First-principles data

SnTaO3(100) (C2), thickness t = 7.7 Å by HSE12 => computed band-gap energy 1.15 eV
CsClF (I4/mmm) by HISS => computed band-gap energy 5.85 eV
Ca2BiAs(110) (P4/mmm), thickness t = 7.5 Å by HSE06 => computed band-gap energy 0.00 eV
nickel metavanadate (NiV2O6) (Amm2), (010) surface plane, thickness t = 10.7 Å by HSEsol => computed band-gap energy 2.69 eV
TiPd4 (I4/m) by vdW-DF-cx => computed band-gap energy 0.00 eV
Ga3NPSb(010) (Cm), thickness t = 5.6 Å by HISS => computed band-gap energy 1.47 eV
FrAuSe(100) (Cmcm), thickness t = 3.6 Å by r2SCAN+D4 => computed band-gap energy 1.96 eV
CoNiAs(010) (Pnma), thickness t = 3.5 Å by PBEsol+DMFT => computed band-gap energy 0.00 eV